Computed values

Task: estimate the DFT (LDA) result for TaRu5 (space group Cmmm, orthorhombic) (remark: doubtful: it includes the strain energy of another functional's geometry).
Answer: E_form -0.07 eV atom⁻¹

Q: What does PET-MAD-S 1.6 (machine-learned potential) give for Nb6AlIn2C3 (space group Cm, monoclinic)?
A: The E_form is -0.55 eV atom⁻¹.

Q: What does PBEsol+D3(BJ) give for In3NP2 (space group Imm2, orthorhombic)?
A: The E_form is -0.09 eV atom⁻¹.

Task: estimate the DFT (r2SCAN) result for MgHf2Zr (space group P4mm).
Answer: E_form 0.02 eV atom⁻¹